Calculated properties

| Compound | Case | Method | Remark | Kinetic energy of the reflected F [eV] | Share of its energy that the reflected F keeps [%] |
|---|---|---|---|---|---|
| bare (0001) face of Ru | one impact of a neutral 5 eV F atom, incidence: normal, aim offset: 0.1 Å from the highest Ru, impact parameters: 0.10 Å (Ru, top) and 1.48 Å (Ru, 2.0 Å below top), slab: 0 K | r²SCAN molecular dynamics | not checked against measurements; the total energy wasn't well conserved; one trajectory, not a mean | 1.27 | 25.5 |